DFT results

Q: What does r2SCAN+rVV10 give for Ba6Te5 (space group C2/m)?
A: The mean Bader charge on barium atoms is 1.30 e and the mean Bader charge on tellurium atoms is -1.48 e.

Q: What does r2SCAN give for Mg₅In₃ (space group Cmmm, no. 65)?
A: The mean Bader charge on magnesium atoms is 1.31 e and the mean Bader charge on indium atoms is -2.18 e.

Q: What does r2SCAN give for SrAl₄S₇ (space group Pmn2₁, no. 31)?
A: The mean Bader charge on strontium atoms is 1.65 e, the mean Bader charge on aluminum atoms is 2.35 e and the mean Bader charge on sulfur atoms is -1.58 e.

Task: estimate the r2SCAN result for Sr₃Mg₂In₉ (space group Immm, no. 71).
Answer: mean Bader charge on strontium atoms 1.34 e, mean Bader charge on magnesium atoms 1.36 e and mean Bader charge on indium atoms -0.75 e

Q: What does r2SCAN give for BaPtAl₄ (space group Pmma, no. 51)?
A: The mean Bader charge on barium atoms is 1.15 e, the mean Bader charge on platinum atoms is -4.63 e and the mean Bader charge on aluminum atoms is 0.87 e.

Task: estimate the r2SCAN result for BaAg6In12 (space group R-3m).
Answer: mean Bader charge on barium atoms 1.31 e, mean Bader charge on silver atoms -0.45 e and mean Bader charge on indium atoms 0.12 e

Task: estimate the r2SCAN result for HfPd₂Pt₅ (space group Fmmm, no. 69).
Answer: mean Bader charge on hafnium atoms 1.98 e, mean Bader charge on palladium atoms -0.01 e and mean Bader charge on platinum atoms -0.39 e

Task: estimate the r2SCAN result for CaB₅O₇F₃ (space group Cmc2₁, no. 36).
Answer: mean Bader charge on calcium atoms 1.72 e, mean Bader charge on boron atoms 2.45 e, mean Bader charge on oxygen atoms -1.63 e and mean Bader charge on fluorine atoms -0.86 e

Q: What does r2SCAN give for Ca2CuSn (space group P4/mmm)?
A: The mean Bader charge on calcium atoms is 1.31 e, the mean Bader charge on copper atoms is -1.28 e and the mean Bader charge on tin atoms is -1.33 e.

Task: estimate the r2SCAN result for Ca2NbN3 (space group C2/c).
Answer: mean Bader charge on calcium atoms 1.45 e, mean Bader charge on niobium atoms 2.30 e and mean Bader charge on nitrogen atoms -1.73 e

Task: estimate the r2SCAN result for Ca₂La₃Pt₂ (space group C2/m, no. 12).
Answer: mean Bader charge on calcium atoms 1.19 e, mean Bader charge on lanthanum atoms 0.75 e and mean Bader charge on platinum atoms -2.32 e

Task: estimate the r2SCAN result for La2MnCuN (space group P4/mmm).
Answer: mean Bader charge on lanthanum atoms 1.36 e, mean Bader charge on manganese atoms 0.20 e, mean Bader charge on copper atoms -1.18 e and mean Bader charge on nitrogen atoms -1.74 e

Task: estimate the r2SCAN+rVV10 result for RbGdZnSe₃ (space group Cmcm, no. 63).
Answer: mean Bader charge on rubidium atoms 0.82 e, mean Bader charge on gadolinium atoms 1.86 e, mean Bader charge on zinc atoms 0.72 e and mean Bader charge on selenium atoms -1.13 e

Task: estimate the r2SCAN+rVV10 result for Cs₃B₃Se₁₀ (space group P1̄, no. 2).
Answer: mean Bader charge on cesium atoms 0.81 e, mean Bader charge on boron atoms 0.86 e and mean Bader charge on selenium atoms -0.50 e

Task: estimate the r2SCAN result for Sm(SO₄)(OH) (space group P2₁/c, no. 14).
Answer: mean Bader charge on samarium atoms 2.35 e, mean Bader charge on hydrogen atoms 0.59 e, mean Bader charge on sulfur atoms 4.12 e and mean Bader charge on oxygen atoms -1.41 e

Q: What does r2SCAN give for Fe₂PtAl (space group F4̄3m, no. 216)?
A: The mean Bader charge on iron atoms is 0.16 e, the mean Bader charge on platinum atoms is -2.29 e and the mean Bader charge on aluminum atoms is 1.98 e.

Task: estimate the r2SCAN result for ScNb₂Ge₂ (space group P4/mbm, no. 127).
Answer: mean Bader charge on scandium atoms 1.43 e, mean Bader charge on niobium atoms 0.58 e and mean Bader charge on germanium atoms -1.30 e

Q: What does r2SCAN give for Ca₃Pd₆Ga₂ (space group Im3̄m, no. 229)?
A: The mean Bader charge on calcium atoms is 1.36 e, the mean Bader charge on palladium atoms is -0.72 e and the mean Bader charge on gallium atoms is 0.19 e.

Task: estimate the r2SCAN result for ordered Ba₀.₂Sr₀.₂Ca₀.₆ (space group Cmcm, no. 63).
Answer: mean Bader charge on barium atoms 0.54 e, mean Bader charge on strontium atoms 0.54 e and mean Bader charge on calcium atoms -0.36 e

Q: What does r2SCAN+rVV10 give for K₆ZnS₄ (space group P6₃mc, no. 186)?
A: The mean Bader charge on potassium atoms is 0.78 e, the mean Bader charge on zinc atoms is 0.87 e and the mean Bader charge on sulfur atoms is -1.39 e.

Task: estimate the r2SCAN+rVV10 result for La2MgS4 (space group Pnma).
Answer: mean Bader charge on lanthanum atoms 1.97 e, mean Bader charge on magnesium atoms 1.68 e and mean Bader charge on sulfur atoms -1.41 e

Q: What does r2SCAN give for Y₂Rh₄AlGe₃ (space group P4̄m2, no. 115)?
A: The mean Bader charge on yttrium atoms is 1.80 e, the mean Bader charge on rhodium atoms is -1.29 e, the mean Bader charge on aluminum atoms is 1.74 e and the mean Bader charge on germanium atoms is -0.07 e.

Q: What does r2SCAN give for Ca₂AuN (space group Cmcm, no. 63)?
A: The mean Bader charge on calcium atoms is 1.41 e, the mean Bader charge on gold atoms is -0.86 e and the mean Bader charge on nitrogen atoms is -1.95 e.

Task: estimate the r2SCAN result for YCu₂Zn (space group Pnma, no. 62).
Answer: mean Bader charge on yttrium atoms 1.64 e, mean Bader charge on copper atoms -0.63 e and mean Bader charge on zinc atoms -0.37 e